Calculated properties

We ran r²SCAN on Ag at the Σ11 (113)[1-10] symmetric tilt grain boundary of fcc Rh (substitutional at a Rh site 1.3 Å from the GB plane, one solute per 0.84 nm²) (remark: this method missed its lab check) and found that its segregation energy relative to a substitutional site in bulk Rh (negative = favorable segregation) is -0.17 eV.